Calculated properties

r2SCAN run on C16PtSi15 (I-42m, No. 121), NM calculation finished: volume = 10.5 Å³/atom